Computed values

perovskite ScYO$_3$ | r2SCAN | magnetization M: 0.0 μ_B/atom